| Compound | Space group | Theory | Largest sphere-integrated U moment magnitude [Bohr magnetons] |
|---|---|---|---|
| orthorhombic Br₅K₂U | Pnma, No. 62 | HSE06 | 2.79 |